Computed values

Rh2In2Sn (P4/mbm, #127), (100)-oriented surface, slab thickness = 10.6 Å / LDA / E_vac − EF 4.49 eV
Ga10Al6PSe13S2 (P3m1, #156), middle dopant pair / HSE06+D3(BJ) (remark: doubtful: it includes the strain energy of another functional's geometry) / binding energy Eb of the defect pair (negative for attraction) -0.252 eV
MgGe2O5 (C2/c, #15), antimony at the germanium position (4-fold site), 1/8 substitution / r2SCAN / total magnetization of the cell 1 μB / maximum spin magnetic moment on a single atom 0.196 μB
Nb3Au2 (I4/mmm, #139), molybdenum at the niobium position (next to 2 Au and 12 Nb), 1/15 substitution / PBEsol / ΔE_sub 0.02 eV
CdHg2Zn2S5 (R3m, #160) / HSEsol+SOC / electron band mass 0.13 m_0
La2Pd3AgP4 (P-4m2, #115) / r2SCAN / unit cell dimension a 4.366 Å / length of lattice vector c 9.694 Å
Y2BiTe (R-3m, #166), (11-20)-oriented surface, slab thickness = 10.9 Å / r2SCAN+D3(BJ)-ATM+SOC / E_vac − EF 3.17 eV
Cd5SSeTe3 (P1, #1), indium at the cadmium position (next to 1 S, 2 Se and 1 Te), 1/15 substitution / r2SCAN / ΔE_sub 0.95 eV
ZrMoSi (Pnma), (001) surface, 12.3 Å film / PBEsol / mean density of states in a window of roughly ±0.2 eV centred on EF 0.583 states/eV per atom
Ga5PSb4 (Imm2) / PBEsol / formation energy from the elements -0.15 eV/atom
anticotunnite Cs2S, (010)-oriented surface, slab thickness = 13.2 Å / HSE03 / calculated lowest direct band-gap energy E_dir 1.953 eV
IrCo2 (P-6m2, #187), (11-20)-oriented surface, slab thickness = 7.8 Å / PBEsol (remark: not the ground state) / mean density of states in a window of roughly ±0.2 eV centred on EF 1.407 states/eV per atom / spin polarization P close to the Fermi level -31.10 % / maximum spin magnetic moment on a single atom 1.942 μB
Ba2AgCu (P21/m), (010) surface, 9.3 Å film / r2SCAN / ⟨dNN⟩ 2.963 Å / film thickness (nucleus to nucleus) 7.218 Å / minimum nearest-neighbour distance 2.611 Å
Mo5B2P (I4/mcm, #140) / r2SCAN / formation energy from the elements -0.44 eV/atom
HfGeSi2O8 (Cmm2), (100) surface, 9.2 Å film / SevenNet-0 (machine-learned potential) / E_surf 0.89 J/m²
Zr2Si (I4/mcm, #140), lead at the silicon position, 1/8 substitution / r2SCAN+SOC / mean density of states in a window of roughly ±0.4 eV centred on EF 0.535 states/eV per atom